[SCAN] Pd2GeSi (Pmc21): density of states within about 0.2 eV of the Fermi level = 0.228 states/eV per atom
[PBEsol+U] Nd2NiO4 (#139) (remark: not the ground state; doubtful): density of states within about 0.2 eV of the Fermi level = 0.244 states/eV per atom, spin polarisation near the Fermi level = -37.10 %
[DFT-PBE] LaPd2Si (R-3m): density of states within about 0.2 eV of the Fermi level = 0.562 states/eV per atom, mean Fermi velocity = 5.618 10⁵ m/s
[WC] FePd (#166): density of states within about 0.2 eV of the Fermi level = 0.943 states/eV per atom, mean Fermi velocity = 3.611 10⁵ m/s, spin polarisation near the Fermi level = -70.47 %, largest spin moment on one atom = 2.966 μB [experiment: FePd (P4/mmm): ordered moment 2.9 μB (for Fe, neutron diffraction)]
[SCAN] ordered Sn0.5Ge0.5N (#166): density of states within about 0.2 eV of the Fermi level = 0.262 states/eV per atom, mean Fermi velocity = 5.347 10⁵ m/s
[optB88-vdW] MoReS4 (#160): density of states within about 0.2 eV of the Fermi level = 0.684 states/eV per atom
[DFT-PBEsol] AgCuAl (#12): density of states within about 0.2 eV of the Fermi level = 0.242 states/eV per atom
[DFT-PBEsol] MgAl2 (Fd-3m), +1.5% biaxial strain in the (001) plane, other dimensions held: density of states within about 0.2 eV of the Fermi level = 0.356 states/eV per atom, energy relative to the unstrained cell = 3.311 meV/atom, mean in-plane stress, positive in tension = 1.972 GPa
[DFT-PBE] Hf2Nb3C2N3 (C2/m): density of states within about 0.2 eV of the Fermi level = 0.364 states/eV per atom
[revPBE] HfTaO4 (#65): density of states within about 0.2 eV of the Fermi level = 0.431 states/eV per atom
[BLYP] Sr2CoMnO5 (#123), -1.2% uniaxial deformation along [001]: density of states within about 0.2 eV of the Fermi level = 0.653 states/eV per atom, spin polarisation near the Fermi level = -72.98 %, largest spin moment on one atom = 2.887 μB
[DFT (LDA)] YFe2Si2 (#139), (001) biaxial strain, ε = -1%: density of states within about 0.2 eV of the Fermi level = 0.967 states/eV per atom